Simulation summary

Task: estimate the HSE06 hybrid DFT result for a film with its surfaces parallel to the (110) planes of InAgAuY (thickness ~10 Å, Cd replacing the outermost Ag atoms).
Answer: work function 3.95 eV

Q: What does DFT (PBEsol) give for the point defect As(Pd) in PdTa (space group P4/nmm, tetragonal) (substitution level 1/16)?
A: The substitution energy is 0.59 eV.

Task: estimate the PET-OMat-S (machine-learned potential) result for the neutral point defect Va(In) (next to 3 Ca and 6 Mg) in InMgCa (space group P31m, trigonal) (27-atom simulation cell, with respect to the elemental phases).
Answer: defect formation energy 1.29 eV

Task: estimate the r2SCAN meta-GGA result for the point defect Cd(Al) (next to 6 Al, 2 Mo, 2 Rh and 2 W) in Al5RhMoW (space group P4/mmm, tetragonal) (substitution level 1/20).
Answer: substitution energy 1.60 eV

Task: estimate the r2SCAN meta-GGA result for the neutral point defect Va(Br) in MnTl2Cl2Br4 (space group I4/mmm, tetragonal) (36-atom simulation cell, with respect to the elemental phases).
Answer: defect formation energy 0.48 eV

Task: estimate the DFT (PBEsol) result for the point defect H(O) (next to 3 Nb) in B-Nb2O5 (space group C2/c, monoclinic) (substitution level 1/20) (remark: doubtful: the moment doesn't fit the electron count, so bands are partly filled on this k-mesh).
Answer: net spin moment of the cell 0.853 μB and largest spin moment on one atom 0.120 μB

Q: What does r²SCAN+D3(BJ)-ATM give for the (100) surface of perovskite YGaO3 (space group Pnma) (11.1 Å film)?
A: The ionization energy is 6.50 eV.

Task: estimate the r²SCAN+rVV10 result for Ag2Pd5 (space group C2/c, monoclinic).
Answer: density of states within about 0.4 eV of the Fermi level 1.222 states/eV per atom

Q: What does r²SCAN+rVV10 give for the (10-10) Al3Ni2IrY3 surface (space group P-62m, hexagonal) (18.1 Å thick layer)?
A: The computed band gap is 0.00 eV.

Task: estimate the HSE06 hybrid DFT result for AuTlI6 (space group C2/m, monoclinic).
Answer: energy of formation -0.32 eV/atom

Task: estimate the DFT (PBEsol) result for the point defect Be(Ni) (14-fold site) in Ni4Ti3 (space group R-3, rhombohedral) (substitution level 1/16).
Answer: density of states within about 0.4 eV of the Fermi level 0.879 states/eV per atom

Task: estimate the PBEsol+D3(BJ) result for Au2Sb (space group P6_3/mmc, hexagonal).
Answer: density of states within about 0.4 eV of the Fermi level 0.385 states/eV per atom

Task: estimate the DFT (PBEsol) result for Al5P2As3 (space group C2) (remark: without LO-TO splitting).
Answer: top optical phonon 419 cm-1

Q: What does HSE06 hybrid DFT give for Li3NaC2O6 (space group P-3m1, trigonal)?
A: The volume is 10.8 Å³/atom.

Task: estimate the r2SCAN meta-GGA result for the point defect Ag(Au) (12-fold site) in Au5Pd5Sr2 (space group Pmmm, orthorhombic) (substitution level 1/10).
Answer: density of states within about 0.4 eV of the Fermi level 0.400 states/eV per atom

Task: estimate the r2SCAN meta-GGA result for Pb4NaCs3 (space group P2_1/m, monoclinic).
Answer: lattice constant a 7.447 Å, lattice constant b 11.16 Å and lattice constant c 9.505 Å